DFT results

hexagonal gallium(II) sulfide (space group P-6m2, no. 187), nanosheet, 2 layers by LDA => cleaving energy 0.17 J/m^2
As (space group Cmce), sheet, 2 layers by optB88-vdW => cleaving energy 0.48 J/m^2
rhombohedral HfZrTiSe6 (space group R3, no. 146), nanosheet, 1 layer by rev-vdW-DF2 => cleaving energy 0.35 J/m^2
hexagonal tungsten disulfide (space group P6_3/mmc, no. 194), nanosheet, 2 layers by optB88-vdW => cleaving energy 0.44 J/m^2
rhombohedral indium(III) sulfide (space group R-3m, no. 166), nanosheet, 2 layers by PET-OMat-S+D3(BJ) (machine-learned potential) => cleaving energy 0.35 J/m^2
monoclinic aluminium chloride (space group C2/m, no. 12), nanosheet, 1 layer by r²SCAN+D4 => cleaving energy 0.16 J/m^2
WMoS2Se2 (space group Cm), sheet, 2 layers by optB88-vdW => cleaving energy 0.43 J/m^2
monoclinic BiSb5Te9 (space group Cm, no. 8), nanosheet, 1 layer by r²SCAN+D3(BJ) => cleaving energy 0.32 J/m^2
Janus SnSSe, nanosheet, 1 layer by LDA => cleaving energy 0.20 J/m^2
MoVS4 (space group Pmma), sheet, 2 layers by LDA => cleaving energy 0.43 J/m^2
InNbP2Br2 (space group Pm), sheet, 1 layer by SevenNet-0+D3(BJ) (machine-learned potential) => cleaving energy 0.27 J/m^2
1T'-molybdenum ditelluride, nanosheet, 1 layer by r²SCAN+D3(BJ) => cleaving energy 0.41 J/m^2